DFT results

SnNiTh [F-43m, No. 216]
functional: r2SCAN
density: 9.63 g/cc
energy above the lowest-energy combination of other phases: -107 meV atom⁻¹
atomization energy per atom: 5.35 eV per atom